First-principles data

ordered Ta0.5Nb0.5P in Cm, phosphorus-site silicon (site 7 of 8), dopant: Si, 6.25% by optB88-vdW → density of states within about 0.4 eV of the Fermi level 0.280 states/eV per atom